the Bethe-Salpeter equation (on r²SCAN's bands) predicts that AgGa(SeO4)2 in C2/m has a Bethe-Salpeter binding energy Eb of the first singlet exciton of 0.512 eV and a splitting between the lowest singlet and the first non-dark singlet of 501 meV.
the Bethe-Salpeter equation (on r²SCAN's bands) gives corundum-type Mg4Nb2O9 (gap: G0W0) a Bethe-Salpeter binding energy Eb of the first singlet exciton of 1.189 eV, an energy offset ΔE of the lowest optically bright exciton from the lowest singlet state of 152 meV, a splitting between the lowest singlet and the first non-dark singlet of 35 meV, a total oscillator strength f_tot of the first bright exciton of 0.19 per nm³, an oscillator strength of the first bright exciton along its strongest polarization direction of 0.3 per nm³ and a ΔEST of 187.0 meV.
the Bethe-Salpeter equation (on r²SCAN's bands) predicts that BaMgO2 in P3_121 (gap: HSE06) has a Bethe-Salpeter binding energy Eb of the first singlet exciton of 0.559 eV, an energy offset ΔE of the lowest optically bright exciton from the lowest singlet state of 0.000 meV, a splitting between the lowest singlet and the first non-dark singlet of 0.000 meV, a total oscillator strength f_tot of the first bright exciton of 0.19 per nm³, an oscillator strength of the first bright exciton along its strongest polarization direction of 0.3 per nm³ and a ΔEST of 67.8 meV.
the Bethe-Salpeter equation (on r²SCAN's bands) gives orthorhombic perovskite ScAlO3 (gap: G0W0) a Bethe-Salpeter binding energy Eb of the first singlet exciton of 0.925 eV, an energy offset ΔE of the lowest optically bright exciton from the lowest singlet state of 105 meV, a splitting between the lowest singlet and the first non-dark singlet of 105 meV and a ΔEST of 100.6 meV.